Within DFT (r2SCAN), Al substituting for Si (next to 4 Mo, 1 Si and 4 Ti) in Ti2Mo3Si4 [P21/c] (1 in 16) is found to have a ΔE_sub of 0.6 eV.
Within r2SCAN+rVV10, Ge substituting for Sn in AuAgSn4 [C2/m] (1 in 16) is found to have a ΔE_sub of 0.4 eV.
Within DFT (r2SCAN), In substituting for Sn (next to 3 Ge and 1 Sn) in Sn3Ge3Si2 [Pm] (1 in 12) is found to have a ΔE_sub of 0.2 eV.
Si replacing S in 2H-tantalum disulphide (1 out of 16) was studied in vdW-DF3-opt1 (remark: doubtful: it includes the strain energy of another functional's geometry), where its ΔE_sub equals 3.1 eV.
P replacing Se in a sheet of Sn2Te2Se (1 out of 7) was studied in hybrid DFT (HSE06) (remark: doubtful), where its ΔE_sub equals 0.7 eV.
Within DFT (r2SCAN), Cd substituting for Ga in Sc2Cu3Ga [R-3m] (1 in 4) is found to have a ΔE_sub of 1.3 eV.
Within MACE-MPA-0 (machine-learned potential), Cr replacing Nb in MoNb2Hf [P4/mmm, no. 123] (1 out of 16) is found to have a ΔE_sub of 0.5 eV.
Ni replacing Au (site 3 of 3) in GaZn3Au4Ca2 [C222, no. 21] (1 out of 12) was studied in DFT-PBEsol, where its ΔE_sub equals 0.7 eV.
W replacing Ta in GaCrTaC [P-6m2, no. 187] (1 out of 8) was studied in SevenNet-0 (machine-learned potential), where its ΔE_sub equals 0.6 eV.
Within r2SCAN+rVV10, Ti replacing Mo in Mo3Te4 [R-3, no. 148] (1 out of 12) is found to have a ΔE_sub of -0.8 eV.
Si replacing Sn in strontium tin oxide [Cmcm, no. 63] (1 out of 6) was studied in DFT (r2SCAN), where its ΔE_sub equals -1.5 eV.
Sc substituting for Hf (8-fold site) in Hf5Ir3 [P63/mcm] (1 in 20) was studied in hybrid DFT (HSE06), where its ΔE_sub equals -0.1 eV.
Sn substituting for Mg in MgAl2O4 spinel [Fd-3m] (1 in 8) was studied in PET-MAD-S 1.6 (machine-learned potential), where its ΔE_sub equals 6.3 eV.
Within r2SCAN+D3(BJ)-ATM, Ca replacing Sc in AlScLa2O6 [P21/c, no. 14] (1 out of 4) is found to have a ΔE_sub of 5.1 eV.
Se replacing S in Bi2La3S [P-3m1, no. 164] (1 out of 4) was studied in r2SCAN+SOC (remark: doubtful: it includes the strain energy of another functional's geometry), where its ΔE_sub equals 0.2 eV.
Within MACE-MPA-0 (machine-learned potential), Cu replacing Pt in Pt4Ru5 [I4/mmm, no. 139] (1 out of 12) is found to have a ΔE_sub of 0.5 eV.